DFT results

Calculations on Ag2Mn (space group C2/m) (ε_biax = +1% in the (010) plane) with DFT (PBEsol) yield a net magnetic moment of 0.00 μB/atom.